KCd2F5 (100) surface in No. 71, d_slab = 3.5 Å by HISS → EA 2.45 eV
ScNbO4 (010) surface in No. 15, d_slab = 10.5 Å by LDA (remark: doubtful: the cells may differ in a second way, such as a distortion that only some of them made, so their differences needn't come from the stated change) → EA 3.51 eV
Sc2Bi2Sb2Te9, neutral vacancy on the Te sublattice (site 3 of 9) in a sheet, 30-atom supercell by LDA (remark: doubtful) → EA 4.80 eV
Ca3STe2 (10-10) surface in No. 194, d_slab = 3.7 Å by PBEsol+D3(BJ) → EA 3.13 eV
ScOBr, two-dimensional crystal by HSEsol → EA 3.41 eV
La2SnO5 (010) surface in No. 55, d_slab = 9.7 Å by r²SCAN+rVV10 → EA 1.63 eV
RbLi2F3 in I4/mmm, (100) surface, 5.8 Å film by PBEsol → EA 1.09 eV
ScTaS4 in No. 10, two-dimensional crystal, 2-layer-thick film by rev-vdW-DF2 → EA 6.13 eV